Simulation summary

Task: estimate the HSE06 on r²SCAN geometries result for an O atom (bonded to 1 In and 2 Ga; 1.80 Å from the defect) at interstitial H (charge +1; as a hydroxyl; nearest metals In at 2.3 Å, Ga at 2.4 Å, In at 2.5 Å, Ga at 2.6 Å and Ga at 2.9 Å) in glassy InGaZnO4 (remark: such values missed their lab check; a learned potential made the glass).
Answer: quadrupole coupling C_Q of ¹⁷O 4.93 MHz